DFT results

transition-state theory on ωB97M-V//r²SCAN+rVV10 gives the reaction O-[C3H9Si]* + RuCp2 → O-Ru(C5H5)* + [C3H9Si]C5H5 (RuCp2 = bis(cyclopentadienyl)ruthenium) at a full inhibitor layer of (dimethylamino)trimethylsilane (bound by SiMe3(NMe2) + H* → SiC3H9* + C2H7N; 0.7 per nm²) on methylated amorphous SiO₂ with 2.8 Si-CH₃/nm² and 1.4 OH/nm² (model of SiOCH) (A = 1.45 nm², P = 10 Pa) (remark: not checked against measurements; a higher saddle may lie on the way; from a constrained structure, not a true saddle; one patch of a glass that a learned potential made; the slab may have a lower form; with estimated vibrations) a log10 of the site-normalised net rate (s⁻¹) at 150 °C, parallel reactions not considered of -36.5, a log10 of the site-normalised net rate (s⁻¹) at 250 °C, parallel reactions not considered of -29.4 and a log10 of the site-normalised net rate (s⁻¹) at 350 °C, parallel reactions not considered of -24.7.